Simulation summary

With r2SCAN, we obtain for an In atom (neighbours O at 2.05, 2.07, 2.14, 2.16 and 2.20 Å; nearest metal Zn at 3.04 Å; 5.11 Å from the defect) at an O vacancy with one H 2.5 Å away (charge 0; as H on metal; the missing O was bonded to 1 Ga and 2 Zn; the metals nearest to the vacant site are Ga at 1.7 Å, Zn at 1.8 Å, Zn at 2.2 Å, Ga at 3.5 Å and Zn at 3.6 Å) in low-density a-InGaZnO4 model with ρ = 5.24 g·cm⁻³ (remark: a learned potential made the glass; this form is never the stable one in HSE06) a N_s↑ − N_s↓ in the atom's PAW sphere of 0.002 electrons, a p-projected spin density integrated over the atomic PAW sphere of 0.002 electrons and a d-orbital spin population in the atom's PAW sphere of 0.001 electrons.